DFT results

InZr3N2 in P63/mmc, (0001) surface
functional: r²SCAN
remark: on the Zr side of (0001), with the saddle 0.84 eV below the gas
barrier to splitting gaseous NH3 in r2SCAN: 0.00 eV